compound & space group & method & phonon energy below which half of the resistivity at 77 K lies [meV] \\
\hline
NaAg₂ & Fd-3m, #227 & r²SCAN & 8.7 \\
Mg₆Si₂N & Fm-3m, #225 & r²SCAN & 21 \\
Zr5Al3C & P63/mcm & r²SCAN & 4.7 \\
Ni2ZrSn & Fm-3m & PBEsol + spin-orbit coupling & 7.2 \\